Calculated properties

crystal & symmetry & system & functional & result \\
\hline
K2LiAlP2 & Ibam & Li on K's site, in the growth that favours it most & r2SCAN with HSE06 band edges & formation energy (charge +2, Fermi level at VBM) 1.22 eV; formation energy (charge 0, Fermi level at VBM) 0.47 eV; formation energy (charge -1, Fermi level at VBM) 2.98 eV; formation energy (charge -2, Fermi level at VBM) 6.38 eV \\
MoTeO$_{6}$ & No. 148 & native oxygen interstitial & r2SCAN with HSE06 band edges & trap level E$_{t}$ − E$_{v}$ (+/0) 2.12 eV; trap depth E$_{c}$ − E$_{t}$ (+/0) 0.75 eV \\